First-principles data

formula  space group  case  functional  remark  result
cation-deficient wurtzite Al₀.₆₇Sc₀.₃₃N with 4.17% of cation sites vacant to compensate Ge on 12.5% of cation sites  -  zero stress, single Al₂₄Sc₁₆Ge₆N₄₈ SQS, homogeneous polarization switching via the nonpolar h-BN-like phase  GGA-PBEsol  the same calculation in r2SCAN+rVV10 missed its lab check; real films switch at far lower fields  forward intrinsic coercive field (maximum-slope estimate from the switching path) 11.5 MV/cm; backward-switching intrinsic E_c, from the steepest gradient of the energy–polarization path 11.6 MV/cm
rhombohedral lanthanum aluminate  R3̄c  hydrogen interstitial defect (Hᵢ), in the lowest-energy configuration along its migration path  r2SCAN meta-GGA  rough, as the host's stress is far from linear; a rival form or path lies close; not checked against measurements  defect relaxation volume in charge state +1 at E_F = E_VBM 4.1 Å³; relaxation volume of the defect with charge +1, electron chemical potential at the CBM 3.2 Å³
the reaction Me-amd* + HCOOH* → HMe-amd* + HCOO* on Rh(111)  -  HMe-amd: N,N'-dimethylacetamidine, Me-amd: N,N'-dimethylacetamidinate  r²SCAN+rVV10//rev-vdW-DF2  the same calculation in rev-vdW-DF2 missed its lab check; the slab's lower magnetic state isn't used  barrier height from the separately adsorbed reactants 0.24 eV
the reaction Ru(EtCp)* + O* → Ru* + cyclo[C(CH2CH3)(O)CHCHCHCH]* on Ru(0001)  -  -  RPBE//rev-vdW-DF2  only an estimate, as no saddle converged  barrier height from the separately adsorbed reactants 2.72 eV
3C-SiC (space group F-43m) with 1.56% of the C atoms replaced by Te (7.6×10²⁰ cm⁻³)  -  periodic charge-neutral doping, pristine r2SCAN lattice constants, SOC not included  r2SCAN meta-GGA  the same calculation in HSE06 missed its lab check  optical effective mass for the same electron doping modeled by a rigid Fermi-level shift in the undoped host 0.372 mₑ; unscreened plasma frequency ħω_p (rigid-band model of the undoped host, same electron density) 2.37 eV
initially bare β-Si3N4(10-10), after adsorbing 1.5 Cl per nm²  -  reaction 1/2 Cl2(g) → Cl(surface), 1.32 nm² cell  rev-vdW-DF2//r²SCAN+rVV10  not checked against measurements; a rebuilt layer, which a real surface needn't reach  average ΔE of reaction over the coverage range from zero to the present coverage -3.13 eV
gaseous Hf(NEtMe)4  -  name: tetrakis(ethylmethylamido)hafnium (TEMAH)  ωB97X-D3(BJ)  -  zero point energy (ZPE) 12.031 eV
gas-phase dissociation TaCl2(OEt) → TaCl(OEt) + Cl  -  -  B2GP-PLYP-D3(BJ)//ωB97X-D3(BJ)  not checked against measurements; a ground state's spin is unsure  BDE(0 K) 4.77 eV
a-Ta₂O₅ with an OH site density of 4.7 sites/nm²  -  reaction O-H* + MoO2Cl2 → O-MoO2Cl* + HCl, 1.27 nm² of surface per supercell  rev-vdW-DF2//r²SCAN+rVV10  r2SCAN+rVV10 missed its lab check on barriers; a higher saddle may lie on the way; a lower path may exist; a proton moves first, over the path's highest saddle; includes a surface proton's move; one patch of a glass that a learned potential made; other bonds change too; the slab has a lower form  E_TS − E_IS, with the adsorbed state as initial state (IS) 0.40 eV
the reaction CH3NC(CH3)NCH* → CH3NC(CH3)NC* + H* on Ir(111)  -  -  harmonic transition-state theory on RPBE//rev-vdW-DF2  -  log10 of the forward rate constant in s⁻¹ at 200 °C 6.1; log10 of the forward rate constant in s⁻¹ at 300 °C 7.4; log10 of the forward rate constant in s⁻¹ at 400 °C 8.2; log10 of the reverse rate coefficient in s⁻¹ per surface site at 300 °C, for unit coverages of the reacting species 3.6
wurtzite-structure GaN with 4.17% of its cation sites occupied by Sc  -  no applied stress, one SQS realization with cell contents Ga₄₆Sc₂N₄₈  r²SCAN+rVV10  -  mass density 6.011 g/cc; effective polar phonon frequency (⊥ c) 555 cm^-1; effective frequency of polar phonons polarised along c 528 cm^-1
β-Ga2O3  C2/m  Be on Ga's site, on the 4i site with 4 O neighbours at a mean 1.85 Å  r²SCAN with HSE06 band edges + a polaron self-interaction correction  such peaks were too low in GaN; this method missed its lab check on levels  PL band maximum ħω_max for radiative capture of a CBM electron in charge state 0 1.40 eV
amorphous InGaZnO₄ with a low mass density of 5.24 g cm⁻³  -  O atom (bonded to 2 In, 1 Ga and 1 Zn; 2.79 Å from the defect) at interstitial H (charge -1; as a hydroxyl; nearest metals In at 2.5 Å, In at 2.7 Å, Zn at 2.8 Å, In at 2.8 Å and In at 3.1 Å)  r2SCAN meta-GGA  such values missed their lab check; a learned potential made the glass; metals trap two of the electrons, and in HSE06 such forms are almost never as stable as charge +1; includes a lasting rearrangement of the glass  C_Q(¹⁷O) 2.78 MHz; quadrupolar asymmetry 0.74
elementary step *HF → *F + *H on the Al-terminated (001) surface of θ-phase CuAl₂  -  -  harmonic transition-state theory on RPBE//rev-vdW-DF2  the saddle is mainly another motion than the bond's breaking  log10 of the forward rate constant in s⁻¹ at 200 °C 12.6; log10 of the forward rate constant in s⁻¹ at 300 °C 12.7; log10 of the forward rate constant in s⁻¹ at 400 °C 12.7; log10 of the reverse rate coefficient in s⁻¹ per surface site at 300 °C, for unit coverages of the reacting species -1.1; log10 of the reaction probability per incident gas molecule at 300 °C -1.6
gaseous RuH(PF3)2⁻  -  singlet, anion of: hydridobis(trifluorophosphine)ruthenium  ωB97X-D3(BJ)  -  zero point energy (ZPE) 0.749 eV
isolated slab of 4 cation layers cleaved from bulk rutile GeO₂ (P42/mnm) along the (110) plane  -  no adsorbates  r²SCAN+rVV10  not checked against measurements  cation Bader charge averaged over cation layer 1 on both sides (layer 1 = outermost) 2.52 e; cation Bader charge averaged over cation layer 2 on both sides (layer 1 = outermost) 2.59 e